First-principles data

compound & case & theory & remark & transition level above valence band of orthorhombic Hf0.5Zr0.5O2 (0/-1) [eV] & transition level above valence band of orthorhombic Hf0.5Zr0.5O2 (-1/-2) [eV] \\
\hline
oxygen at an interstitial site near the junction of orthorhombic-phase Hf0.5Zr0.5O2(100) and amorphous SiO2 & 1.6 Å into the orthorhombic Hf0.5Zr0.5O2 from interface 2, bonded to 2 Hf + 1 O + 1 Zr at charge +2, bonded to 1 Hf + 2 Zr at charge -2 & HISS & one site in one model; a metastable level in HSE06; includes a wider rearrangement of the stack; the defect moves or rebonds away from this site; the same calculation in HSE06 missed its lab check & 3.32 & 2.02 \\